Within r²SCAN, LaRh$_{2}$Zn$_{3}$ intermetallic (No. 191) is found to have a lattice constant a of 5.421 Å and a unit cell dimension c of 4.111 Å.
Within GGA-PBEsol, the (100) facet of titanium niobium nitride Ti$_{4}$NbN$_{4}$ (No. 87) (10.0-Å-thick slab) is found to have a work function Φ of 3.0 eV.
Within r²SCAN, Pd substituting for Ni in CoNi2CuAl4 (R-3m) (1 in 8) is found to have an electronic DOS in a window of about ±0.4 eV centered on the Fermi energy of 0.360 states/eV per atom.
Mo5Al (C2/m) was studied in HSE, where its bulk modulus K equals 245 GPa.